Within rev-vdW-DF2//r2SCAN+rVV10, the ligand transfer F* + HI → I* + HF, which hands I to a top Ga atom (originally bonded to 5 F) on fivefold-coordinated site on GaF$_3$(01-12) (2.01 nm² slab cell) (remark: not checked against measurements) is found to have an adsorption energy before reaction (negative if bound) of -0.83 eV, an energy of the adsorbed product state with respect to the separated reactants of -0.17 eV and an energy of reaction from isolated reactants to desorbed products, with the surface in its most stable structure found of -0.40 eV.
The etch step (*Si)3CH + HCl(g) → (*Si)3CCl + H2(g) (HCl replacing H) on 4H-SiC(000-1), with one H on each top C atom (0.98 nm² cell) was studied in rev-vdW-DF2//r2SCAN+rVV10 (remark: not checked against measurements; on the hexagonally stacked one of this polytype's two terraces), where its reactant adsorption energy (negative if bound) equals -0.17 eV, its net energy change from isolated reactants to isolated products equals 0.55 eV, its energy change on forming the adsorbed products from the separated reactants equals 0.49 eV and its desorption energy of the gas-phase product equals 0.05 eV.
The etch step (*Si)2SiCl2 + Cl2(g) → (*Si)SiCl3 + *SiCl (Cl2 breaking the Si-Si back bond; once the site has reacted with 1 Cl2) on Si$_{0.5}$Ge$_{0.5}$(100)-2×1 with one Cl saturating the dangling bond of each dimer atom (Si site, nearest neighbors before the step: Cl 2.04 Å, Cl 2.06 Å, Si 2.33 Å, Si 2.33 Å, bond broken: 2.33 Å, cell area: 1.22 nm²) was studied in rev-vdW-DF2//r2SCAN+rVV10 (remark: not checked against measurements; includes the strain of a crowded layer; one random arrangement of the alloy), where its reactant adsorption energy (negative if bound) equals -0.20 eV and its reaction energy ΔE$_r$ (product relative to isolated reactants) equals -2.43 eV.
Within rev-vdW-DF2//r2SCAN+rVV10, the reaction O-SiH2(SiH3)* + NH3 → O-SiH2(NH2)* + SiH4 (co-reactant's ligand exchange; following O-H* + Si3H8 → O-SiH2(SiH3)* + SiH4; the grafted Si is bonded to one O of the surface) on α-cristobalite SiO2(101) with 4.9 single silanols per nm² (1.63 nm² cell) (remark: not checked against measurements) is found to have a reactant adsorption energy (negative if bound) of -0.77 eV, a net energy change from isolated reactants to isolated products of -0.52 eV, a ΔE from infinitely separated reactants to infinitely separated products for the best of the sites tested of -0.92 eV, a pre-desorption reaction energy E$_{rxn}$ (vs. separated reactants) of -0.75 eV and a desorption energy E$_{des}$ of the gaseous product of 0.24 eV.